## Rb2VF4 (I4/mmm, tetragonal), neutral vacancy on the fluorine sublattice (v_F) (next to 1 V), supercell size: 28 atoms, reference: pure elements
PBEsol results
defect formation energy: 5.92 eV

## Bi3TaO7 (C2221, orthorhombic), neutral native oxygen interstitial (O_i), supercell size: 44 atoms
r²SCAN results
maximum atomic displacement in the host lattice: 0.956 Å

## (10-10)-oriented ScZnIn surface (P-62m, hexagonal), 19.7 Å thick film
MS1 results
remark: doubtful: it includes the strain energy of another functional's geometry
E_surf: 1.19 J m-2

## (010)-oriented Sn2Ge3Se4Te surface (Cm, monoclinic), 4.1 Å thick film
HSE06 results
E_surf: 0.15 J m-2